PBEsol on r2SCAN+rVV10 geometries predicts that an isolated slab of 6 cation layers cleaved from bulk rutile TiO2 (P42/mnm) along the (110) plane (2×1 in-plane supercell, bare slab, 1 Sr replacing Ti plus 1 O vacancy in a 38 Å² cell, dopants in the topmost cation layer) (remark: not checked against measurements) has a solution energy (taking up rock-salt SrO and giving off rutile TiO2) of -0.522 eV per Sr and an E_vac offset change vs. undoped film (dopant-side face − far face) of -1.08 eV. r2SCAN+rVV10 gives a free-standing Hf0.5Zr0.5O2 slab (parent phase: monoclinic P21/c, orientation: (001), cation layers: 6) (Hf and Zr on alternating planes, 2×1 lateral cell, bare faces, 1 Sr_Hf + 1 V_O in each 53 Å² cell, dopants at the film centre) (remark: not checked against measurements) a solution energy E_sol referenced to NaCl-type SrO and monoclinic HfO2 of 1.112 eV per Sr.